Computed values

Task: estimate the r2SCAN+rVV10 result for the reaction Si-O + H2O → Si-OH + H-O of one molecule with one Si-O bond in TiSi2O6 glass (for one 1.61 Å Si–O bond chosen for a low-energy transition state, attacked Si bonded to 4 O, leaving O bonded to 1 Si and 2 Ti at 111° and 138° to that bond) (remark: a learned potential made the glass; other bonds change too; counted from a lower form of the glass).
Answer: ZPE(pre-reaction complex) − ZPE(free molecule) − ZPE(empty glass) 0.12 eV

Task: estimate the RPBE//r2SCAN+rVV10 result for the removal of one surface atom as Ag(g) on silver (111) surface, bare before adsorption, with 20.8 × 10¹⁴ H atoms/cm² adsorbed (surface unit cell of 0.86 nm²) (remark: not checked against measurements; a rebuilt layer, which a real surface needn't reach; an upper bound).
Answer: ΔE_removal at the most favorable site found, with any ligands drawn from the surface 2.22 eV

Q: What does TASK give for a Ga vacancy near the interface of Al2O3 on In0.5Ga0.5As(110) (9.1 Å into the In0.5Ga0.5As from interface 2, the lower (110) face of In0.5Ga0.5As against Al2O3, at a site bonded to 4 As) (remark: one site in one model; the same calculation in HSE06 missed its lab check)?
A: The effective correlation energy U for defect charge q = -2 is 0.28 eV.

Task: estimate the ωB97M-V//ωB97X-D3(BJ) result for the gas-phase protolysis InCl3 + CH3SH → In(CH3S)Cl2 + HCl (remark: this method missed its lab check on activation energies; the saddle lies below the separated products).
Answer: activation enthalpy at 298 K relative to the separated reactants on the singlet surface -4.2 kJ/mol

Task: estimate the r2SCAN+rVV10//rev-vdW-DF2 result for Al(C2H5)I* → AlI* + C2H5* on D0₂₃ ZrAl3(110) (Al-terminated) (remark: the same calculation in rev-vdW-DF2 missed its lab check).
Answer: activation barrier relative to the adsorbed reactant 0.45 eV

Q: What does HSE06 on r2SCAN geometries give for a Zn atom (bonded to 4 O; 2.85 Å from the defect) at an O vacancy holding one H (charge +1; as H on metal; the missing O was bonded to 1 In and 3 Zn; nearest metals Zn at 1.7 Å, In at 1.9 Å, Zn at 2.2 Å, Zn at 2.7 Å and In at 3.3 Å) in amorphous In-Zn oxide (In:Zn = 1:2) (remark: such values missed their lab check; a learned potential made the glass)?
A: The C_Q(⁶⁷Zn) is -11.5 MHz.

Task: estimate the HSE06 result for the B-Al pair (BC–AlSi) in 3C-silicon carbide (lowest-energy structure taken separately for each charge) (remark: the pair may not be bound; not checked against measurements).
Answer: relaxation volume ΔV_rel of the -2 charge state, Fermi energy at the valence band edge 9.2 Å^3, relaxation volume in charge state -2 with the Fermi level at the conduction band minimum 10.0 Å^3, dΔE_f/dε for (001) in-plane biaxial strain (positive in tension), q = -2, εF = 0 at the VBM -177 meV/%, strain derivative of the defect formation energy for uniaxial stress along [110] (tensile strain positive), charge state -2, EF at the VBM, minimum over defect orientations -97 meV/% and max. dE_f/dε over orientations (uniaxial stress ∥ [110], tensile ε > 0, q = -2, EF = E_VBM) -91 meV/%

Q: What does r2SCAN on r2SCAN+rVV10 geometries give for a C atom (bonded to 2 H and 2 C; one of 2 alike) of intact adsorbed Ru(EtCp)2 on bare AlN(10-10) (coverage 0.59 per nm²) (remark: partly dissociated, with a bond stretched by over 18%)?
A: The Q_Bader of C (ground state) is 0.05 e, the final-state partial charge on C from Bader analysis, including the charge of the core hole is -1.11 e, the number of electrons gained by the adsorbate on core-hole formation from Bader analysis, which overestimates the charge transfer is 0.19 and the range of initial-state C 1s core-level shifts among like atoms (max − min) is 0.15 eV.